transition-state theory on ωB97M-V//r2SCAN+rVV10 predicts that the reaction C3H9OSi* + H2 → C3H10OSi + H* at a full inhibitor layer of (dimethylamino)trimethylsilane (bound by SiMe3(NMe2) + H* → SiC3H9* + C2H7N; 3.4 per nm²) on a-TiO2 with a surface OH coverage of 4.1 per nm² (A = 1.46 nm², P = 10 Pa) (remark: r2SCAN+rVV10 missed its lab check on layers' densities and losses; one patch of a glass that a learned potential made) has a Arrhenius activation energy of the reaction from the adsorbed state (250 °C) of 1.78 eV, a log10 of the rate constant of the reaction from the adsorbed state in s⁻¹ (250 °C) of -6.3, a log10 of the reverse rate constant in s⁻¹ (250 °C) of 11.7 and a log10 of the reaction probability per collision (250 °C) of -19.4.
transition-state theory on ωB97M-V//r2SCAN+rVV10 gives the reaction [CHO2]* + Mo(CO)6 → [CHO2]Mo(CO)5* + CO at a full inhibitor layer of HCOOH (bound by HCOOH + OH* → CHO2* + H2O; 4.1 per nm²), less one molecule per cell, on a-SiO2 with a surface OH coverage of 4.1 per nm² (A = 1.45 nm², P = 10 Pa) (remark: not checked against measurements; from a constrained structure, not a true saddle; one patch of a glass that a learned potential made; the slab has a lower form; with estimated vibrations) a Arrhenius activation energy of the reaction from the adsorbed state (250 °C) of 1.57 eV, a log10 of the rate constant of the reaction from the adsorbed state in s⁻¹ (250 °C) of -2.2, a log10 of the reverse rate constant in s⁻¹ (250 °C) of 6.0 and a log10 of the reaction probability per collision (250 °C) of -10.5.
transition-state theory on optB88-vdW//r2SCAN+rVV10 gives the reaction Ru(EtCp)2 → C14H17Ru* + H* (by C-H scission; Ru(EtCp)2 = bis(ethylcyclopentadienyl)ruthenium) on clean W(110) (A = 1.13 nm², P = 10 Pa) (remark: r2SCAN+rVV10 missed its lab check on sticking probabilities; crowded by its periodic images; the adsorbed molecule has a nearly broken bond) a Arrhenius activation energy of the reaction from the adsorbed state (250 °C) of 0.33 eV and a log10 of the rate constant of the reaction from the adsorbed state in s⁻¹ (250 °C) of 10.1.
transition-state theory on rev-vdW-DF2//r2SCAN+rVV10 predicts that the reaction EtI → I* + C2H5* (EtI = iodoethane) on amorphous HfO2 with 6.7 OH per nm² (1.19 nm² cell, gas at 10 Pa) (remark: this method missed its lab check on sticking probabilities; one patch of a glass that a learned potential made; with estimated vibrations) has a Arrhenius activation energy of the reaction from the adsorbed state (250 °C) of 1.10 eV, a log10 of the rate constant of the reaction from the adsorbed state in s⁻¹ (250 °C) of 2.3, a log10 of the reverse rate constant in s⁻¹ (250 °C) of -1.8 and a log10 of the forward rate per site in s⁻¹, ignoring the reverse reaction (250 °C) of -3.9.
transition-state theory on optB88-vdW//r2SCAN+rVV10 gives the reaction N-H* + Hf(NMe2)4 → N-Hf(NMe2)3* + HNMe2 (Hf(NMe2)4 = tetrakis(dimethylamido)hafnium) at a full inhibitor layer of acetic acid (bound by AcOH + NH2* → C2H3O2* + NH3; 4.3 per nm²) on amorphous Si3N4 surface with 4.3 NH2 nm⁻² and 4.3 NH nm⁻² (A = 1.16 nm², P = 10 Pa) (remark: not checked against measurements; its edge-sharing tetrahedra may be unusually reactive; one patch of a glass that a learned potential made; the slab has a lower form; with estimated vibrations) a Arrhenius activation energy of the reaction from the adsorbed state (250 °C) of 1.41 eV, a log10 of the rate constant of the reaction from the adsorbed state in s⁻¹ (250 °C) of -4.5, a log10 of the reverse rate constant in s⁻¹ (250 °C) of 9.4 and a log10 of the reaction probability per collision (250 °C) of -14.1.
transition-state theory on r2SCAN+rVV10 gives the reaction [CHO2]* + MoCl5 → Cl* + [CHO2]MoCl4* at a full inhibitor layer of HCOOH (bound by HCOOH → CHO2* + ½ H2; 5.6 per nm²) on bare TiN(100) (1.78 nm² cell, gas at 10 Pa) (remark: not checked against measurements; each molecule is taken to wait as the bound ion; from a constrained structure, not a true saddle; the adsorbed precursor is ionized, so this holds only at about one per cell; with estimated vibrations) a Arrhenius activation energy of the reaction from the adsorbed state (400 °C) of 1.04 eV, a log10 of the prefactor of the reaction from the adsorbed state in s⁻¹ (400 °C) of 11.3, a log10 of the rate constant of the reaction from the adsorbed state in s⁻¹ (400 °C) of 3.5 and a log10 of the forward rate per site in s⁻¹, ignoring the reverse reaction (400 °C) of 1.5.
transition-state theory on ωB97M-V//r2SCAN+rVV10 predicts that the reaction O-H* + SiH3(nBu) → O-SiH2(nBu)* + H2 (SiH3(nBu) = butylsilane) on amorphous Al2O3 with 7.2 OH per nm² (1.11 nm² cell, gas at 10 Pa) (remark: r2SCAN+rVV10 missed its lab check on sticking probabilities; a higher saddle may lie on the way; includes a surface proton's move; one patch of a glass that a learned potential made; the slab has a lower form) has a Arrhenius activation energy of the reaction from the adsorbed state (250 °C) of 0.99 eV and a log10 of the rate constant of the reaction from the adsorbed state in s⁻¹ (250 °C) of 1.4.
transition-state theory on r2SCAN+rVV10 gives the reaction Ru(PhEt)(Et-chd) → Ru(PhEt)* + Et-chd* (Ru(PhEt)(Et-chd) = (1-ethyl-1,4-cyclohexadiene)(ethylbenzene)ruthenium) at a full inhibitor layer of 3-hexyne (bound by hexyne → C6H9* + ½ H2; 3.2 per nm²), less one molecule per cell, on bare Ru(0001) (1.57 nm² cell, gas at 10 Pa) (remark: not checked against measurements; from a constrained structure, not a true saddle; with estimated vibrations) a Arrhenius activation energy of the reaction from the adsorbed state (250 °C) of 4.47 eV, a log10 of the prefactor of the reaction from the adsorbed state in s⁻¹ (250 °C) of 15.0, a log10 of the rate constant of the reaction from the adsorbed state in s⁻¹ (250 °C) of -28.0 and a log10 of the reaction probability per collision (250 °C) of -41.5.
transition-state theory on optB88-vdW//r2SCAN+rVV10 gives the reaction Hf(NO3)4 → HfN4O12* (with its ring open) at a full inhibitor layer of aniline (bound by aniline → C6H6N* + ½ H2; 5.4 per nm²) on clean Cu(111) (A = 1.48 nm², P = 10 Pa) (remark: not checked against measurements; a surface atom is drawn up, over an unknown barrier; an unconfirmed saddle; its electronic state is in doubt; with estimated vibrations) a Arrhenius activation energy of the reaction from the adsorbed state (250 °C) of 1.26 eV, a log10 of the rate constant of the reaction from the adsorbed state in s⁻¹ (250 °C) of 0.9, a log10 of the reverse rate constant in s⁻¹ (250 °C) of 3.8 and a log10 of the forward rate per site in s⁻¹, ignoring the reverse reaction (250 °C) of -7.4.
transition-state theory on r2SCAN+rVV10 gives the reaction MoCl5 → MoCl4* + Cl* on clean Rh(111) (A = 0.99 nm², P = 10 Pa) (remark: this method missed its lab check on sticking probabilities; r2SCAN+rVV10's magnetism here may be an artefact) a Arrhenius activation energy of the reaction from the adsorbed state (250 °C) of 0.16 eV, a log10 of the prefactor of the reaction from the adsorbed state in s⁻¹ (250 °C) of 12.8, a log10 of the rate constant of the reaction from the adsorbed state in s⁻¹ (250 °C) of 11.2, a log10 of the reverse rate constant in s⁻¹ (250 °C) of 7.9 and a log10 of the forward rate per site in s⁻¹, ignoring the reverse reaction (250 °C) of 4.1.